First-principles data

Pt5Li [P4/mmm, tetragonal] by DFT (PBEsol) -> formation energy -0.13 eV/atom
MgHgSi2As4 [I-4] by r2SCAN meta-GGA -> formation energy -0.24 eV/atom
Mg3Rh2PdIn3 [P-62m, hexagonal] by mBEEF -> formation energy -0.52 eV/atom
MgRh2O6 [P-31m, trigonal] by r2SCAN meta-GGA -> formation energy -1.13 eV/atom
CdScS2 [R-3m, rhombohedral] by AM05 -> formation energy -1.10 eV/atom
PbHg2MgTeS3 [P1, triclinic] by DFT (PBEsol) -> formation energy -0.46 eV/atom
KZrAsO5 [C2/c, monoclinic] by HSE06 hybrid DFT -> formation energy -2.35 eV/atom
LiScNiSi [F-43m, cubic] by WC -> formation energy -0.68 eV/atom
Ca2H3Br [P-3m1, trigonal] by SOGGA -> formation energy -1.01 eV/atom
Cu2HgSiSe2Te2 [C2, monoclinic] by r2SCAN meta-GGA -> formation energy -0.24 eV/atom
Pb2AsI [R-3m] by DFT (PBEsol) -> formation energy -0.35 eV/atom
YHfB4 [P6/mmm, hexagonal] by HSE06 hybrid DFT -> formation energy -0.87 eV/atom
NiCu2Zn3 [P4/mmm, tetragonal] by r2SCAN meta-GGA -> formation energy -0.15 eV/atom
HfZrTiTeSe5 [P1, triclinic] by r2SCAN+D3(BJ) -> formation energy -1.37 eV/atom
Rb2NiBr5 [I4mm, tetragonal] by r2SCAN meta-GGA -> formation energy -1.36 eV/atom
Sc2ZnO4 [R3m] by r2SCAN meta-GGA -> formation energy -3.14 eV/atom
V3Rh2Pt [P4/mmm, tetragonal] by HSE06 hybrid DFT -> formation energy -0.53 eV/atom
ScZn2SbS5O [P1, triclinic] by MACE-MPA-0 (machine-learned potential) -> formation energy -0.86 eV/atom
TiVC2 [R3m, rhombohedral] by DFT-LDA (remark: doubtful: it includes the strain energy of another functional's geometry) -> formation energy -0.52 eV/atom
Pb4SeTe3 [P4/mmm, tetragonal] by r2SCAN meta-GGA -> formation energy -0.53 eV/atom
Mg2CdZnSe4 [Amm2] by r2SCAN meta-GGA -> formation energy -1.12 eV/atom
Al4N3P [Cm, monoclinic] by PBEsol+D3(BJ) (remark: doubtful: it includes the strain energy of another functional's geometry) -> formation energy -1.14 eV/atom
SnCO2Cl [C2/m] by DFT-LDA (remark: doubtful: it includes the strain energy of another functional's geometry) -> formation energy -1.34 eV/atom
K3RbAg2Sb2 [Pm, monoclinic] by MACE-MPA-0 (machine-learned potential) -> formation energy -0.41 eV/atom
ZnHgPb2O6 [R3] by DFT (PBEsol) -> formation energy -0.87 eV/atom
TiW2C2 [Immm, orthorhombic] by r2SCAN meta-GGA -> formation energy -0.37 eV/atom
Li2MgHgF6 [R3, rhombohedral] by RPA@r2SCAN -> formation energy -2.81 eV/atom
Sr2ZrPdO6 [Fm-3m, cubic] by HSE06 hybrid DFT -> formation energy -2.43 eV/atom
NaScTe2 [R-3m] by r2SCAN+rVV10 (remark: doubtful: it includes the strain energy of another functional's geometry) -> formation energy -1.42 eV/atom
Ta2Ge [I4/mmm] by HSE06 hybrid DFT -> formation energy -0.25 eV/atom
CuAgBi2O4 [C2/m] by SevenNet-l3i5 (machine-learned potential) -> formation energy -0.83 eV/atom
Hf2WAl3 [R-3m, rhombohedral] by SevenNet-l3i5 (machine-learned potential) -> formation energy -0.38 eV/atom